First-principles data

crystal	space group	functional	G [GPa]	modulus of elasticity in tension [GPa]	Poisson's coefficient ν	theoretical density [g/cc]	inverse volume compressibility [GPa]	universal elastic anisotropy index
Hf3Zr2Pt2	C2/m	r²SCAN	41.3	113	0.36	12.5	134	0.05